Computed values

Crystal	System	Theory	Remark	ΔE<sub>elec</sub> (quartet − doublet) [eV]
gaseous FeCpH(CO)⁻	doublet, anion of: carbonyl(cyclopentadienyl)hydridoiron	ωB97M-V//ωB97X-D3(BJ)	-	0.42
gaseous TaF(NH2)	name: amidofluorotantalum	r²SCAN-D4//ωB97X-D3(BJ)	a ground state's spin is unsure	-0.01
gaseous RhCl(CO)⁺	doublet, cation of: carbonylchlororhodium	ωB97M-V//ωB97X-D3(BJ)	-	0.33
gaseous Zr(NEt2)2⁻	doublet, anion of: bis(diethylamido)zirconium	ωB97M-V//ωB97X-D3(BJ)	-	0.54